DFT results

Zn2Ge2As3P (C2)
functional: r2SCAN
electron mass (at 4° from the normal to the bc plane): 0.084 m_e
electron mass (at 4° from c): 0.087 m_e
electron mass (along b): 0.089 m_e